Computed values

At the HSE06 hybrid DFT level, a neutral Va_{Si} center in Sn₃Rh₉Y₃Si₂ (space group P6̄2m, #189) (34-atom cell, from the pure elements) (remark: doubtful: it includes the strain energy of another functional's geometry) shows a formation energy E_f of 3.6 eV.
At the r2SCAN meta-GGA level, a Ni_{Al} center in AlTa₂C MAX phase (space group P6₃/mmc, #194) (1 in 8) shows a DOS within ~0.4 eV of EF of 0.367 states/eV per atom.
At the PET-OMat-S (machine-learned potential) level, the (11-20) surface of Mo3MnGa2C2 (space group P3m1) (7.5 Å film) shows a surface energy of 2.1 J/m^2.
According to HISS, a (010)-oriented film of Ni₂Pt (about 11 Å thick, with Pd for the outermost Ni) (remark: doubtful: the cells may be in different spin or electronic states, so their differences needn't come from the stated change) has a work function φ of 5.2 eV.
According to optB88-vdW, InHf₆N (112̄0) (space group R3̄, #148) (8.4 Å film) has a work function φ of 3.8 eV.
At the DFT-LDA level, Mo3VS3Te5 (space group P1) shows a DOS within ~0.4 eV of EF of 0.354 states/eV per atom.
According to r2SCAN+D3(BJ), a two-dimensional crystal of CaSb₂F₁₂ (space group P1̄, #2) (2 layers) has an electron affinity χ of 5.2 eV.
According to optPBE-vdW, a neutral Ir-on-Cr antisite (site 2 of 2) in CrIr2 (space group P-62m) (27-atom cell) has a DOS within ~0.4 eV of EF of 0.957 states/eV per atom.
At the r2SCAN meta-GGA level, Au₈Ir (110) (space group I4/mmm, #139) (12.2 Å film) shows a mean nearest-neighbour distance of 2.830 Å, a z_max − z_min of the slab's atomic positions of 10.10 Å and a smallest interatomic separation of 2.810 Å.
According to r2SCAN meta-GGA, the (110) surface of Ba2CaSeO6 (space group Fm-3m) (11.5 Å film) has a calculated bandgap energy of 2.4 eV.
At the HSE06 hybrid DFT level, NbZr₄N₄ (100) (space group I4/m, #87) (14.1 Å film) shows a DOS within ~0.2 eV of EF of 0.276 states/eV per atom.
According to WC, a (100)-oriented film of CdPb₄Te₅ (about 8 Å thick ({322} on the underlying cubic axes)) has a calculated bandgap energy of 0.4 eV.
At the DFT (PBEsol) level, As substituting for Sn in IrSnSe (space group P21/c) (1 in 12) shows a calculated largest gap near EF of 0.365 eV and a calculated HOMO-LUMO energy gap ΔEHL of 0.000 eV.
According to r2SCAN+rVV10, CrLiRb₂I₆ (101̄0) (space group P3̄m1, #164) (13.6 Å film) has a magnetic moment of 0.3 Bohr magnetons per atom.
At the HSE06 hybrid DFT level, BiK₂Rb (112̄0) (space group P6̄m2, #187) (12.4 Å film) shows an electron affinity χ of 2.2 eV.
At the r2SCAN meta-GGA level, InWTi₂ (space group P4/mmm, #123) shows a lattice parameter a of 3.294 Å and a c lattice constant of 6.417 Å.
According to DFT-LDA, ordered TiW₀.₅Mo₀.₅C₂ (112̄0) (space group R3m, #160) (7.6 Å film) has a DOS within ~0.2 eV of EF of 0.432 states/eV per atom.
At the r2SCAN meta-GGA level, a Zr_{W} center in WNb₅C₃ (space group P3m1, #156) (1 in 4) shows a DOS within ~0.4 eV of EF of 0.406 states/eV per atom.
According to DFT (PBEsol), a (100)-oriented film of CoIr₄Ru₄ (about 8 Å thick (on the ordered crystal's own axes), with Rh for the outermost Ir) has a work function φ of 4.4 eV.
According to r2SCAN+rVV10, a neutral Feᵢ center in Cr₂FeKO₈ (space group C2/m, #12) (36-atom cell) (remark: not the ground state) has a total spin magnetic moment of the cell of 19 μB and a maximum atom-resolved spin moment of 3.844 μB.
According to SevenNet-l3i5 (machine-learned potential), TiNb2Ru3 (space group P-3m1) has a volume of 16 A^3/atom.
At the DFT (PBEsol) level, Ta₂FeO₆ (010) (space group C2/m, #12) (3.8 Å film) shows an electron affinity χ of 4.2 eV.
According to DFT-LDA, a neutral Va_{Co} center in Al₂CoTi (space group P4/mmm, #123) (32-atom cell, from the pure elements) (remark: doubtful: it includes the strain energy of another functional's geometry) has a formation energy E_f of 1.1 eV.
At the SevenNet-l3i5 (machine-learned potential) level, Pt₃Zr₂Si₄ (space group Cmce, #64) shows a lowest optical phonon frequency at Γ (imaginary shown as negative) of 13.92 cm⁻¹.
At the DFT (PBEsol) level, Cr8Co (space group I4/mmm) shows a magnetic moment of 0.3 Bohr magnetons per atom.
According to SevenNet-0 (machine-learned potential), AlCa₂GeAs (space group P2₁/m, #11) has a formation enthalpy of -0.8 eV/atom.
According to LDA+SOC, Zr substituting for Hf in AlB2-type HfB2 (space group P6/mmm) (1 in 8) has a DOS within ~0.4 eV of EF of 0.095 states/eV per atom.
At the r2SCAN meta-GGA level, a Si_{Ga} center (site 1 of 3) in Ga₃In₃As₂Sb₄ (space group Pmm2, #25) (1 in 6) shows a lattice parameter a of 4.401 Å, a lattice constant b of 4.395 Å, a c lattice constant of 18.56 Å, a mean dopant–neighbour distance over the 4 closest atoms of 2.640 Å and a relative change in volume per atom of 0.404 %.
At the PET-MAD-S 1.6 (machine-learned potential) level, a neutral Al_{Mo} center in Al₃MoTi₄ (space group P4/mmm, #123) (32-atom cell, from the pure elements) (remark: doubtful: it relaxed to a cell whose proportions differ from the given one's by over 8%) shows a formation energy E_f of 0.5 eV.
At the HSE06 hybrid DFT level, a neutral Va_{Ga} center (next to 2 N) in Ga₂InN₂As (space group Imm2, #44) (30-atom cell, from the pure elements) (remark: doubtful: it includes the strain energy of another functional's geometry) shows a formation energy E_f of 0.5 eV.
According to MS2, Cd substituting for Au (next to 7 Al) in CoAu3Al6 (space group P3m1) (1 in 12) (remark: doubtful: it includes the strain energy of another functional's geometry) has a ΔE_sub of 2.0 eV.
According to r2SCAN+D3(BJ), a sheet of Bi2Sb4SeTe8 (space group Cm) (2 layers) has a direction-averaged hole mass mh (harmonic mean) of 0.804 m0.